{"compound": "ScPS₄ (scandium thiophosphate)", "space_group": "P1̄", "method": "DFT (LDA)", "hole mass (harmonic mean over directions) [m_e]": 1.154}
{"compound": "CuS₃TiTl", "space_group": "P2₁/m", "method": "PET-OMAD-S (machine-learned potential)", "bulk modulus [GPa]": 45}